First-principles data

Task: estimate the HSE12 result for a sheet of ordered Hf0.25Zr0.75S2 (space group R-3m, no. 166) (layer number N = 1).
Answer: calculated band gap 2.27 eV

Q: What does DFT (PBEsol) give for a HfTiTaPd(110) slab (space group P4mm, no. 99) (6.8 Å slab)?
A: The calculated band gap is 0.00 eV.

Task: estimate the HISS result for a CaAg2SiSe4(100) slab (space group I222, no. 23) (10.6 Å slab) (remark: doubtful: the cells may differ in a second way, such as a distortion that only some of them made, so their differences needn't come from the stated change).
Answer: calculated band gap 1.85 eV

Task: estimate the HSE03 result for an In2GaP2As(010) slab (space group Cm, no. 8) (6.1 Å slab).
Answer: calculated band gap 0.97 eV

Q: What does HISS give for a Mn2AuN(11-20) slab (space group R-3m, no. 166) (7.2 Å slab)?
A: The calculated band gap is 0.00 eV.

Task: estimate the MS-PBEl result for La3AlO (space group Cmcm, no. 63).
Answer: calculated band gap 0.00 eV

Task: estimate the DFT (r2SCAN) result for an YZn2Ga(10-10) slab (space group P6_3/mmc, no. 194) (7.4 Å slab).
Answer: calculated band gap 0.00 eV

Q: What does hybrid DFT (HSE06) give for CaSn2S5 (space group P-1, no. 2)?
A: The calculated band gap is 1.71 eV.

Q: What does MGGAC give for Cs2PtF4Cl2 (space group I4/mmm, no. 139)?
A: The calculated band gap is 3.07 eV.

Task: estimate the DFT (r2SCAN) result for NbMo4 (space group Fmmm, no. 69).
Answer: calculated band gap 0.00 eV

Q: What does DFT (PBEsol) give for Sc4PS2 (space group Cmcm, no. 63)?
A: The calculated band gap is 0.00 eV.

Task: estimate the HSEsol result for a MgCd2STe2(11-20) slab (space group P3m1, no. 156) (4.4 Å slab).
Answer: calculated band gap 3.13 eV

Task: estimate the hybrid DFT (HSE06) result for the (100) surface of HfPdGa2 (space group Pnma) (6.5 Å film).
Answer: calculated band gap 0.00 eV

Q: What does PBEsol+DMFT give for a Pd8CuSi2(001) slab (space group Immm, no. 71) (5.7 Å slab)?
A: The calculated band gap is 0.00 eV.

Task: estimate the DFT (r2SCAN) result for an YNi4GaAl2(11-20) slab (space group R-3m, no. 166) (8.0 Å slab).
Answer: calculated band gap 0.00 eV

Q: What does r2SCANh give for zirconium molybdate (space group C2/m, no. 12)?
A: The calculated band gap is 4.11 eV.

Q: What does DFT (PBEsol) give for Na2SnCl4 (space group Cmmm, no. 65)?
A: The calculated band gap is 2.84 eV.

Q: What does hybrid DFT (HSE06) give for Hf2C (space group R-3m, no. 166)?
A: The calculated band gap is 0.00 eV.

Q: What does DD-r2SCANH give for Sb2Si2O7 (space group C2/m, no. 12)?
A: The calculated band gap is 4.12 eV.

Task: estimate the DFT (LDA) result for ordered NiTe0.5Se1.5 (space group C2/m, no. 12).
Answer: calculated band gap 0.00 eV

Task: estimate the GAM result for a Mg3ScNi4(110) slab (space group P4/mmm, no. 123) (6.5 Å slab).
Answer: calculated band gap 0.00 eV

Q: What does DFT (r2SCAN) give for a Ti3CrRu4(110) slab (space group P4/mmm, no. 123) (6.4 Å slab)?
A: The calculated band gap is 0.00 eV.

Task: estimate the r2SCAN+SOC result for a Ba2Ir2BGe2(010) slab (space group C2/m, no. 12) (8.6 Å slab).
Answer: calculated band gap 0.00 eV

Task: estimate the DFT (r2SCAN) result for ordered Sn0.5GeSi1.5C (space group Cm, no. 8).
Answer: calculated band gap 0.00 eV